Computed values

According to DFT (PBEsol), BaTiN2 [I-42d] has a lowest optical phonon frequency at Γ (imaginary shown as negative) of 83.75 1/cm, an orientationally averaged electronic relative permittivity ε$_{r}$,∞ of 7.832 and a n$_{∞}$ (orientational average) of 2.799. According to DFT (r2SCAN), trigonal CuAgF$_{6}$ [P312, trigonal] (+1.2% shear deformation between [11$\bar{2}$0] and [1$\bar{1}$00]) has a lowest optical phonon frequency at Γ (imaginary shown as negative) of 137.2 1/cm. According to HSE06+D3, rhombohedral ScI$_{3}$ [R$\bar{3}$, rhombohedral] (+3% (0001) biaxial strain) has a lowest optical phonon frequency at Γ (imaginary shown as negative) of 37.68 1/cm. At the DFT-LDA level, monoclinic SbSeCl [C2/m, monoclinic] shows a lowest optical phonon frequency at Γ (imaginary shown as negative) of 52.99 1/cm. At the DFT (r2SCAN) level, tetragonal ordered Hg$_{0.5}$Zn$_{0.5}$SnBi$_{2}$ [I$\bar{4}$, tetragonal] shows a lowest optical phonon frequency at Γ (imaginary shown as negative) of 12.62 1/cm. At the DFT (PBEsol) level, tetragonal Sc$_{2}$AgAsSe$_{2}$ [I$\bar{4}$m2, tetragonal] (+2% [100] uniaxial strain) shows a lowest optical phonon frequency at Γ (imaginary shown as negative) of 19.82 1/cm, an orientationally averaged electronic relative permittivity ε$_{r}$,∞ of 8.125 and a n$_{∞}$ (orientational average) of 2.850. At the PET-MAD-S 1.6 (machine-learned potential) level, MgRhSi [P-62m] shows a lowest optical phonon frequency at Γ (imaginary shown as negative) of 59.68 1/cm. According to DFT (PBEsol), tetragonal AlGaBaSe$_{4}$ [P4/nbm, tetragonal] (-1.5% (001) biaxial strain) has a lowest optical phonon frequency at Γ (imaginary shown as negative) of 30.49 1/cm. At the DFT (PBEsol) level, cubic NaPN$_{2}$ [Fd$\bar{3}$m, cubic] shows a lowest optical phonon frequency at Γ (imaginary shown as negative) of -406.9 1/cm. At the DFT (r2SCAN) level, rhombohedral Al$_{3}$CuMoNb [R3m, rhombohedral] shows a lowest optical phonon frequency at Γ (imaginary shown as negative) of 136.1 1/cm. According to DFT (PBEsol), τ-AlMn [P4/mmm, tetragonal] (-2.4% equibiaxial strain in (110), other strain components zero) has a lowest optical phonon frequency at Γ (imaginary shown as negative) of 309.6 1/cm. At the MACE-MPA-0 (machine-learned potential) level, hexagonal TaZrP [P$\bar{6}$2m, hexagonal] shows a lowest optical phonon frequency at Γ (imaginary shown as negative) of 104.7 1/cm.